With PBE, we obtain for Cr3Si-type Nb3Al a density of states within about 0.4 eV of the Fermi level of 1.317 states/eV per atom.
Calculations on ordered LiMg0.5Zn0.25Cd0.25Ag2 in P2/m, monoclinic with PBE yield a volume of 17.2 Å³/atom.
With r2SCAN, we obtain for Hf3Nb2Al3 in P63/mcm, hexagonal a density of states within about 0.4 eV of the Fermi level of 0.647 states/eV per atom.
With PBE+D3(BJ), we obtain for a neutral titanium antisite on the tin site in TiSn2Se6 in R-3, rhombohedral (36-atom supercell) a density of states within about 0.4 eV of the Fermi level of 0.415 states/eV per atom.
With HSE06@PBE, we obtain for a (001) film of AgCl (about 11 Å thick, with Na for the outermost Ag) a computed band gap of 3.24 eV.
Calculations on TiGeO4(010) surface in Cmmm, orthorhombic (film thickness 16.1 Å) with PBEsol yield an electron affinity of 6.55 eV.
Calculations on silicon incorporated on the germanium sublattice in MgGeN2 in P3m1, trigonal (on 1 of 9 sublattice sites) with PBE yield a substitution energy of -1.75 eV.
Calculations on ordered GaAs0.2Sb0.8 in Imm2, orthorhombic with SevenNet-0 (machine-learned potential) yield a shear modulus (Hill average) of 17.36 GPa and a Young's modulus (Hill average) of 45.92 GPa.
With PBEsol, we obtain for the (110) surface of HfTaC2 in P4/mmm (6.8 Å film) a work function of 3.37 eV.
With PBEsol, we obtain for zinc incorporated on the silicon sublattice (14-fold site) in TiNbSi4 in F222, orthorhombic (doped with 4.17% zinc) a density of states within about 0.4 eV of the Fermi level of 0.282 states/eV per atom.
With PBEsol, we obtain for a neutral aluminum antisite on the indium site (site 3 of 3) in In3Ga2AlP6 in P3m1, trigonal (relative to the pure elements, supercell of 36 atoms) a formation energy of -0.85 eV.
With PBE+D3(BJ), we obtain for a two-dimensional (2D) nanosheet of 3R-WS2 (1L nanosheet) a formation energy of -0.85 eV/atom.